[DFT-PBEsol] Ca2TiO4 (space group Pbca): magnetic moment per atom = 0.00 μB/atom
[DFT (r2SCAN)] LiGaGe-type LiZnSb: density ρ = 5.31 g/cm³, energy above the convex hull of competing phases = -45 meV atom⁻¹, E_coh per atom = 2.32 eV per atom [lab value: density = 5.222 g/cm³ (GaGeLi type)]
[rev-vdW-DF2] Br2 Cs1 F1 (space group P4/mmm, no. 123): E_f = -1.43 eV per atom
[r²SCAN+rVV10] K2(BF4)F (space group C2/c), no spin: density ρ = 2.26 g/cm³, E_coh per atom = 4.72 eV per atom